{"compound": "NiK₂O₂", "space_group": "I4/mmm", "system": "Ca dopant on a K site (Ca_K), doped at 1 in 10, biaxially strained by -1% in the (001) plane", "method": "DFT-PBEsol", "total spin moment ms of the cell [μB]": 9, "highest spin magnetic moment among all atomic sites [μB]": 1.134}
{"compound": "Pd2PtCo3O6", "space_group": "C2/m", "system": "(100) surface, 14.7 Å film", "method": "DFT-PBEsol", "mean nearest-neighbour distance [Å]": 1.900, "film thickness (nucleus to nucleus) [Å]": 13.41, "minimum distance between any two atoms [Å]": 1.839}
{"compound": "MgZnO2", "space_group": "R3m", "system": "(11-20) surface, 9.7 Å film", "method": "DFT-PBEsol", "valence band maximum below the vacuum level [eV]": 5.56}
{"compound": "ordered Mg₀.₂Cd₀.₈S₀.₂Te₀.₈", "space_group": "Cm", "system": "(010) surface, t_film = 6.9 Å", "method": "DFT (r2SCAN)", "valence band maximum below the vacuum level [eV]": 5.71}